Simulation summary

[PBEsol] K1 La1 O6 Ti2 (P4/mmm, No. 123), strained +3.6% in shear between [100] and [001]: lowest optical phonon at the zone centre (negative if imaginary) = 40.18 cm⁻¹, mean electronic relative permittivity = 6.444, long-wavelength refractive index (mean over directions) = 2.539